Computed values

1. low-density non-crystalline InGaZnO₄ (mass density 4.75 g/cm³), Zn atom (neighbours O at 1.84, 1.87 and 2.00 Å; nearest metal Zn at 2.93 Å), quenched structure 8, no defects: LAK ΔSCF on r²SCAN geometries (remark: not checked against measurements; a learned potential made the glass) Zn 2p BE shift vs. mean Zn BE of the defect-free film 0.47 eV